Calculated properties

[r2SCAN+rVV10] clean Co(0001) surface, surface Co atom (bonded to 9 Co, and to C and N of the adsorbate; 0.1 Å below the adsorbate-free surface's top heavy atom) beside intact adsorbed benzotriazole, at a coverage of 1.19/nm²: d_min(Co–Co) = 2.34 angstrom, largest bonded Co–Co distance = 2.56 angstrom, interatomic distance of the Co-C bond (substrate to adsorbate) = 2.09 angstrom, interatomic distance of the Co-N bond (substrate to adsorbate) = 2.34 angstrom